Computed values

| formula | space group | case | theory | remark | result |
|---|---|---|---|---|---|
| dissociative electron attachment to gas-phase GeOBr yielding O⁻ and GeBr | - | - | r2SCAN-D4//ωB97X-D3(BJ) | not checked against measurements | thermochemical threshold energy at 0 K 2.83 eV |
| reaction of adsorbed cyclo[C(CHCH2)CHCHCHCH] with adsorbed O to adsorbed cyclo[C(CHCH)CHCHCHCH] and OH on Ni(111) | - | - | rev-vdW-DF2 | not checked against measurements | reaction energy (each species adsorbed separately) 0.21 eV |
| bare buckled-dimer Ge(100), p(2×2) cell, following hydrogen adsorption to 6.3 × 10¹⁴ cm⁻² | - | in-plane supercell area: 1.28 nm2 | r2SCAN+rVV10 | this method missed its lab check on level shifts | shift of the vacuum level from the unmodified surface (against the potential deep in the slab) -0.21 eV |
| HfF4 (bulk) | C2/c | etch reaction HfF4(s) + 2 H(Me2amd)(g) → HfF2(Me2amd)2(g) + 2 HF(g) (Me2amd = N,N'-dimethylacetamidinate) | rev-vdW-DF2//r2SCAN+rVV10 | only r2SCAN+rVV10 has a lab check's verdict | overall reaction energy per atom removed 2.69 eV |
| HfO2:Ni (Pca2₁, 3.12% cation-site substitution, 1.56% of O sites vacant for charge balance) | - | fully relaxed, one Hf31NiO63 special quasirandom structure (SQS), single-domain, x_1 along the long axis and x_3 along P, with P referenced to fluorite | LDA | not checked against measurements | piezoelectric constant e33 -1.31 C/m²; piezoelectric constant e31 -1.12 C/m²; piezoelectric constant e32 -1.25 C/m²; piezoelectric constant e15 -0.14 C/m²; piezoelectric constant e24 0.67 C/m² |
| CH3CH2I adsorbed on Ir(111) precovered with 1.9 hfac per nm² | - | 1.61 nm² cell, hfac: hexafluoroacetylacetonate | rev-vdW-DF2 | this method missed its lab check on clean surfaces; the clean surface's cell may differ in width | change in adsorption energy from the clean surface (positive if weaker) -0.07 eV |
| CH3CH2CH2 surface species on an MoSi2(112) slab (tetragonal, Si-terminated) | - | - | rev-vdW-DF2 | this method missed its lab check | formation energy (against CH4(g) and H2(g)) 0.79 eV |
| ZnO | - | complex of a magnesium atom occupying a zinc lattice site and interstitial hydrogen, charge +1, Cs symmetry, local vibrational mode: the 5th highest of 7 found about its light atoms, in a phonon gap | r²SCAN | its lab check passed, but had no case like this | harmonic wavenumber 343 cm-1; harmonic wavenumber (²⁶Mg in place of ²⁴Mg at the defect's Mg) 342 cm-1; harmonic wavenumber (¹⁸O in place of ¹⁶O at an O 0.97 Å from the defect's H) 333 cm-1 |
| lone Ru adatom on an octahedrally coordinated (1T) HfS2 monolayer | - | - | r2SCAN+rVV10 | - | distance to the nearest S atom (at its lowest site) 2.32 Å; height above the clean surface's outermost atom (at its lowest site) 0.69 Å; Bader charge (at its lowest site) 0.24 e; magnitude of its Hirshfeld spin moment (at its lowest site) 1.59 μB |
| hydroxylated monoclinic ZrO2(-111) facet bearing 4.5 bridging OH groups per square nanometer | - | reaction O-H* + HfCl4 → O-HfCl3* + HCl at a full inhibitor layer of bis(dimethylamino)dimethylsilane (bound by SiMe2(NMe2)2 + H* → SiC4H12N* + C2H7N; 2.3 per nm²), less one molecule per cell,, 1.33 nm² periodic slab model | r2SCAN+rVV10 | not checked against measurements | transition-state energy (relative to the separated reactants) -2.15 eV; activation barrier (from the adsorbed state) 1.14 eV; shift of the transition-state energy by the inhibitor (inhibited less uninhibited surface, each at its best site) 0.21 eV; reaction energy (from the separated reactants to the adsorbed products) -2.49 eV; reaction energy (from the separated reactants to the separated products) -2.15 eV |
| dissociative electron attachment to gas-phase SiHFCl yielding SiHF⁻ + Cl | - | - | PBE0-D3(BJ)//ωB97X-D3(BJ) | not checked against measurements | thermochemical threshold energy at 0 K 2.69 eV |
| amorphous SiO2 with 4.1 Si-CH3 per nm² | - | recoil ejection of O from the surface, individual trajectory of oxygen recoiling perpendicularly outward from 1.86 Å below the slab's highest atom, initial kinetic energy 10.5 eV, 2 O–Si bonds to the surface, 0 K, 1.45 nm² cell | r2SCAN molecular dynamics | a learned potential made the glass | greatest force pulling the O back 7.48 eV/Å; rise of the O at the greatest force 0.80 Å; angle of its flight from the normal (as the O comes clear) 16 degrees; kinetic energy of its lateral motion (as the O comes clear) 0.04 eV; kinetic energy of the slab (as the O comes clear) 1.13 eV; largest displacement in the slab (as the O comes clear) 0.77 Å |
| bare Mo(110) surface | - | surface Mo atom (bonded to 10 Mo, and to F of the adsorbate; level with the adsorbate-free surface's top heavy atom; one of 6 alike) beside reacted XeF2 (split into Xe (on Mo) and 2 × F (on Mo)), surface coverage 0.89 nm⁻² | RPBE ΔSCF on r2SCAN+rVV10 geometries | its lab check passed, but had no case like this; other products may be lower | core-level Mo 3d5/2 binding energy (from the Fermi level, calibrated to one measured line) 227.77 eV; core-level Mo 3d5/2 binding-energy shift (relative to the substrate's own line) -0.12 eV |
| non-crystalline In–Ga–Zn oxide with [In]:[Ga]:[Zn] = 1:1:4 | - | In atom (bonded to 6 O; 3.44 Å from the defect) at interstitial H (charge +1; as a hydroxyl; nearest metals Zn at 2.4 Å, Zn at 2.4 Å, Zn at 2.5 Å, Zn at 2.7 Å and Zn at 2.8 Å) | r²SCAN | not checked against measurements; a learned potential made the glass; without the cell's charged background, about 0.2 eV higher per unit of positive charge; with the core hole its sign may differ | initial-state In 1s binding-energy shift (relative to its element's mean in the defect-free film) 0.37 eV; initial-state In 1s binding-energy shift (relative to the same atom without the defect) 0.00 eV |
| InGaZnO4:Sb (R3m, 11.1% substitution on the Ga site, [Sb] = 1.4×10²¹ cm⁻³) | - | ordered uncharged dopants in a crystal with separate gallium and zinc layers, r2SCAN-optimized lattice of the undoped material, spin-orbit effects ignored | TASK on r2SCAN geometries | not checked against measurements; one dopant per cell can't show mixed charge states | number of free carriers per dopant in the host's bands 0.00 |
| amorphous indium gallium zinc oxide (In:Ga:Zn = 2:3:1 in atomic ratio) with interstitial hydrogen | - | hydroxyl on Ga and In (O–metal distances 2.00 and 2.14 Å in that order), charge -1, closest O to H outside the hydroxyl at 1.5 Å | r²SCAN | a learned potential made the glass; this method's wavenumbers just missed their lab check | harmonic O-H stretch wavenumber 2605 cm-1; O-H bond length 1.022 Å; Bader charge of H 0.62 e |